Q: What does vdW-DF-cx give for ordered NiAl1.5In1.5 [P2/m, no. 10]?
A: The density of states within about 0.4 eV of the Fermi energy is 0.387 states/eV per atom.

Q: What does PBEsol give for ScRu [R-3m, no. 166]?
A: The density of states within about 0.4 eV of the Fermi energy is 0.901 states/eV per atom.

Task: estimate the PBE result for a neutral Ti-on-Nb antisite (next to 6 Si and 4 Ti) in TiNb2TaSi4 [Pmm2] (32-atom cell).
Answer: density of states within about 0.4 eV of the Fermi energy 0.524 states/eV per atom

Q: What does PBE give for W3VS8 [Pmm2, no. 25]?
A: The density of states within about 0.4 eV of the Fermi energy is 0.231 states/eV per atom.